Formula	Space group	Case	experimental value	Theory	Result
La2Ni2Sn	Immm	-	-	r2SCAN meta-GGA	ρ 7.67 g cm⁻³; E_hull (compound itself excluded from the hull) 46 meV atom⁻¹; cohesive energy Ec 4.62 eV atom⁻¹; density of states at the Fermi level 0.45 per eV per atom
MnFe3CoIr3	R-3m	-	-	r2SCAN meta-GGA	ρ 13.37 g cm⁻³; E_hull (compound itself excluded from the hull) 43 meV atom⁻¹; cohesive energy Ec 5.65 eV atom⁻¹; density of states at the Fermi level 0.49 per eV per atom
Ca3Cu3AsP2	P63/mmc	-	-	r2SCAN+rVV10	ρ 4.44 g cm⁻³; E_hull (compound itself excluded from the hull) 7 meV atom⁻¹; cohesive energy Ec 4.22 eV atom⁻¹
cubic rhenium dioxide	Fm-3m	no spin	ReO2 (orthorhombic, Pbcn): density = 11.4 g/cm³ (high-temperature form)	DFT (PBE)	ρ 12.38 g cm⁻³; cohesive energy Ec 5.63 eV atom⁻¹; density of states at the Fermi level 1.40 per eV per atom
orthorhombic Li2GaBO4	C2221	-	-	r2SCAN meta-GGA	ρ 3.60 g cm⁻³; E_hull (compound itself excluded from the hull) 27 meV atom⁻¹; cohesive energy Ec 5.31 eV atom⁻¹
monoclinic sulfuric acid	C2/c	-	-	r2SCAN+D4	ρ 2.20 g cm⁻³; E_hull (compound itself excluded from the hull) -32 meV atom⁻¹
orthorhombic CsFeO2	Ima2	-	-	r2SCAN+U+rVV10	ρ 5.02 g cm⁻³
tetragonal Ba122	-	-	-	DFT (PBE)	ρ 6.50 g cm⁻³; E_hull (compound itself excluded from the hull) -49 meV atom⁻¹; cohesive energy Ec 4.11 eV atom⁻¹; density of states at the Fermi level 0.29 per eV per atom
tetragonal boron thiophosphate	I-4	-	BPS4 (α, orthorhombic, I222): density = 2.12 g/cm³ (calculated from measured lattice parameters, X-ray)	r2SCAN+rVV10	ρ 2.52 g cm⁻³; E_hull (compound itself excluded from the hull) -28 meV atom⁻¹; cohesive energy Ec 4.05 eV atom⁻¹
rhombohedral KRhSe2	R-3m	-	-	DFT (PBE)	ρ 5.32 g cm⁻³; cohesive energy Ec 3.68 eV atom⁻¹
ScAlB	P-3m1	-	-	r2SCAN meta-GGA	ρ 3.08 g cm⁻³; E_hull (compound itself excluded from the hull) 230 meV atom⁻¹; cohesive energy Ec 5.09 eV atom⁻¹; density of states at the Fermi level 0.64 per eV per atom
orthorhombic barium pentafluoroaluminate	Immm	-	BaAlF5 (α, orthorhombic, P212121): density = 4.53 g/cm³ (powder)	r2SCAN meta-GGA	ρ 4.62 g cm⁻³; E_hull (compound itself excluded from the hull) 94 meV atom⁻¹; cohesive energy Ec 5.41 eV atom⁻¹